{"compound": "BaTaV2O8", "space_group": "P1", "method": "r2SCAN+U", "shear modulus of elasticity [GPa]": 22.7, "modulus of elasticity in tension [GPa]": 60.6, "Poisson's ratio": 0.33, "crystallographic density D_x [g/cm³]": 4.65, "bulk modulus [GPa]": 59.5, "universal anisotropy index A^U": 2.2}
{"compound": "Li6Pu2O7", "space_group": "P-1", "method": "r2SCAN+U", "calculated minimum direct band gap [eV]": 1.90, "calculated electronic band gap E_g with SOC included [eV]": 1.78}
{"compound": "LaZrP₂", "space_group": "R-3m", "method": "r²SCAN", "ΔE_f [eV atom⁻¹]": -1.66}
{"compound": "Ca₅In₃", "space_group": "I4/mcm", "method": "r²SCAN", "volume [Å^3/atom]": 32.9}